DFT results

Pt4SiGe (space group Imma) by r2SCAN meta-GGA -> DOS within ~0.4 eV of EF 0.245 states/eV per atom
AsTeTi (space group C2/m) by BEEF-vdW -> DOS within ~0.4 eV of EF 0.303 states/eV per atom
RhB (space group I4/mmm) by DFT (PBEsol) (remark: doubtful: it relaxed to a cell whose proportions differ from the given one's by over 8%) -> DOS within ~0.4 eV of EF 0.391 states/eV per atom, frequency of the highest optical mode at Γ in the computed cell 714.8 cm^-1
NNiZr3 (space group Cmcm) by AM05 -> DOS within ~0.4 eV of EF 0.624 states/eV per atom